{"formula": "alpha-Fe5LiO8", "xc": "r²SCAN with spin-orbit coupling", "r2SCAN magnetostriction coefficient λ100 [ppm]": -7, "r2SCAN magnetostriction coefficient λ111 [ppm]": -2, "r2SCAN saturation magnetostriction of the polycrystal [ppm]": -4}